Calculated properties

hafnium titanium oxide HfTiO4 (Pmc21), nitrogen on the oxygen site (next to 2 Ti), 6.25% N / DFT-PBEsol / net spin moment of the cell: 1 μB / largest spin moment on one atom: 0.496 μB